Computed values

* Hf₂Ni (space group #140): PBEsol with spin–orbit coupling superconducting Tc (mu* = 0.10) 0.69 K, superconducting Tc (mu* = 0.16) 0.13 K